First-principles data

orthorhombic TlSn2Sb in No. 59, (1 0 0)-oriented surface
functional: r2SCAN+rVV10
vacuum work function: 4.27 eV

rhombohedral MoFe2Ru3 in No. 166, (10-11)-oriented surface
functional: DFT (r2SCAN)
vacuum work function: 4.57 eV

C14 TaFe2, (21-30)-oriented surface
functional: DFT (r2SCAN)
vacuum work function: 4.16 eV

orthorhombic Hf2TaC2N in No. 71, (0 1 0)-oriented surface
functional: DFT (r2SCAN)
vacuum work function: 2.89 eV

β-CoAl, (2 1 0)-oriented surface
functional: DFT (r2SCAN)
vacuum work function: 4.33 eV

HfN in P63/mmc, (10-10) surface
functional: DFT (r2SCAN)
vacuum work function: 3.56 eV
measured: HfN (Fm-3m): work function = 3.7 eV

cubic Fe6CoPt in No. 200, (3 1 2)-oriented surface
functional: DFT (r2SCAN)
vacuum work function: 4.19 eV

tetragonal Mn2CoSi in No. 129, (1 0 0)-oriented surface
functional: DFT (r2SCAN)
vacuum work function: 4.44 eV

cubic Rh2FeIn in No. 225, (2 2 1)-oriented surface
functional: DFT (r2SCAN)
vacuum work function: 4.32 eV

tetragonal KNaVMoO6 in No. 129, (1 1 1)-oriented surface
functional: DFT (r2SCAN)
vacuum work function: 4.51 eV

orthorhombic La2Ni2In in No. 55, (1 0 0)-oriented surface, no spin
functional: DFT (r2SCAN)
vacuum work function: 2.81 eV

Mn2FeN2 in I4/mmm, (001) surface
functional: DFT (r2SCAN)
vacuum work function: 3.31 eV

NiPd2Ag in P4/mmm, (101) surface
functional: DFT (r2SCAN)
vacuum work function: 4.58 eV

rhombohedral Co3Cu5 in No. 166, (01-15)-oriented surface
functional: DFT (r2SCAN)
vacuum work function: 4.84 eV

Nb2Fe in I4/mmm, (112) surface
functional: DFT (r2SCAN)
vacuum work function: 3.57 eV

orthorhombic FeBeSi in No. 62, (0 0 1)-oriented surface, no spin
functional: DFT (r2SCAN)
vacuum work function: 3.85 eV